orthorhombic GeS (space group Pnma, #62), valence-band holes / PBEsol on HSE06 bands / 300 K charge-carrier drift mobility parallel to the a-axis: 26 cm² V⁻¹ s⁻¹ / drift mobility along the b axis at room temperature: 11 cm² V⁻¹ s⁻¹ / μ_drift (∥ c, 300 K): 9.5 cm² V⁻¹ s⁻¹
orthorhombic Sb2Se3 (space group Pnma), electrons / PBEsol on HSE06 bands + spin-orbit coupling (remark: Along at least one direction, the mobility isn't converged) / 300 K charge-carrier drift mobility parallel to the a-axis: 16 cm² V⁻¹ s⁻¹ / drift mobility along the b axis at room temperature: 130 cm² V⁻¹ s⁻¹ / μ_drift (∥ c, 300 K): 44 cm² V⁻¹ s⁻¹
zinc-blende GaN (space group F-43m), holes / PBEsol on HSE06 bands + spin-orbit coupling / drift mobility at room temperature: 95 cm² V⁻¹ s⁻¹ / 300 K thermoelectric weighted mobility (μW): 360 cm² V⁻¹ s⁻¹ / D(300 K): 2.5 cm²/s / carrier momentum relaxation time τm at room temperature: 54 fs / percentage of resistivity due to acoustic-phonon scattering, rounded to the nearest 5 percent: 40 / 300 K effective mass for conductivity calculations: 1.0 m₀
CuAu-ordered InGaP2, electron transport / PBEsol on HSE06 bands / 300 K charge-carrier drift mobility parallel to the a-axis: 3000 cm² V⁻¹ s⁻¹ / μ_drift (∥ c, 300 K): 2700 cm² V⁻¹ s⁻¹
ZrSe3 (space group P2_1/m, #11), valence-band holes / PBEsol on HSE06 bands + spin-orbit coupling / drift mobility at room temperature: 65 cm² V⁻¹ s⁻¹ / 300 K thermoelectric weighted mobility (μW): 68 cm² V⁻¹ s⁻¹ / D(300 K): 1.7 cm²/s / carrier momentum relaxation time τm at room temperature: 22 fs / percentage of resistivity due to acoustic-phonon scattering, rounded to the nearest 5 percent: 5 / 300 K effective mass for conductivity calculations: 0.60 m₀
InGaN2 (space group Pmc2_1, #26), valence-band holes / PBEsol on HSE06 bands + spin-orbit coupling / drift mobility at room temperature: 98 cm² V⁻¹ s⁻¹ / 300 K thermoelectric weighted mobility (μW): 140 cm² V⁻¹ s⁻¹ / D(300 K): 2.5 cm²/s / carrier momentum relaxation time τm at room temperature: 56 fs / percentage of resistivity due to acoustic-phonon scattering, rounded to the nearest 5 percent: 25 / 300 K effective mass for conductivity calculations: 1.0 m₀
rutile MgF2 (space group P42/mnm), holes / PBEsol on HSE06 bands (remark: At their thermal speed the carriers would travel less than 0.5 nm between collisions, so transport in bands, which the calculation assumes, doesn't hold) / drift mobility at room temperature: 3.5 cm² V⁻¹ s⁻¹ / 300 K thermoelectric weighted mobility (μW): 19 cm² V⁻¹ s⁻¹ / D(300 K): 0.090 cm²/s / carrier momentum relaxation time τm at room temperature: 6.5 fs / percentage of resistivity due to acoustic-phonon scattering, rounded to the nearest 5 percent: 0.00 / 300 K effective mass for conductivity calculations: 3.3 m₀
Zn2PN3 (space group Cmc21), electrons / PBEsol on HSE06 bands (remark: Along at least one direction, the mobility isn't converged) / 300 K charge-carrier drift mobility parallel to the a-axis: 300 cm² V⁻¹ s⁻¹ / drift mobility along the b axis at room temperature: 360 cm² V⁻¹ s⁻¹ / μ_drift (∥ c, 300 K): 330 cm² V⁻¹ s⁻¹
2H-MoSe2 (space group P63/mmc), holes / PBEsol on HSE06 bands / drift mobility at room temperature: 210 cm² V⁻¹ s⁻¹ / 300 K thermoelectric weighted mobility (μW): 170 cm² V⁻¹ s⁻¹ / D(300 K): 5.4 cm²/s / carrier momentum relaxation time τm at room temperature: 110 fs / percentage of resistivity due to acoustic-phonon scattering, rounded to the nearest 5 percent: 50 / 300 K effective mass for conductivity calculations: 0.88 m₀
α-quartz SiO2 (space group P3221), electrons / PBEsol on HSE06 bands / 300 K charge-carrier drift mobility parallel to the a-axis: 130 cm² V⁻¹ s⁻¹ / μ_drift (∥ c, 300 K): 150 cm² V⁻¹ s⁻¹
Li2TaNbO6 (space group R3, #146), valence-band holes / PBEsol on HSE06 bands + spin-orbit coupling (remark: The conductivity mass isn't shown to be converged with the carriers' mesh of wavevectors; Along at least one direction, the mobility isn't converged) / drift mobility at room temperature: 6.3 cm² V⁻¹ s⁻¹ / 300 K thermoelectric weighted mobility (μW): 33 cm² V⁻¹ s⁻¹ / D(300 K): 0.16 cm²/s / carrier momentum relaxation time τm at room temperature: 9.6 fs / 300 K effective mass for conductivity calculations: 2.7 m₀ / total density-of-states effective mass at room temperature: 3.0 m₀
cubic SnO2 (space group Pa-3, #205), valence-band holes / PBEsol on HSE06 bands (remark: At their thermal speed the carriers would travel less than 0.5 nm between collisions, so transport in bands, which the calculation assumes, doesn't hold) / drift mobility at room temperature: 2.6 cm² V⁻¹ s⁻¹ / 300 K thermoelectric weighted mobility (μW): 130 cm² V⁻¹ s⁻¹ / D(300 K): 0.067 cm²/s / carrier momentum relaxation time τm at room temperature: 3.6 fs / percentage of resistivity due to acoustic-phonon scattering, rounded to the nearest 5 percent: 10 / 300 K effective mass for conductivity calculations: 2.5 m₀